the Ge/Si(001) system with 3 Ge added (geometry 434241) was studied in r²SCAN, where its energy from the start equals -0.87 eV.